{"compound": "NbTaAl", "space_group": "Imma", "method": "r2SCAN", "volumetric mass density [g/cc]": 9.470, "mean nearest-neighbour distance [Å]": 2.774, "a [Å]": 5.211, "b [Å]": 5.297, "length of lattice vector c [Å]": 7.644, "average distance from the Ta site to its 6 nearest neighbors [Å]": 2.660}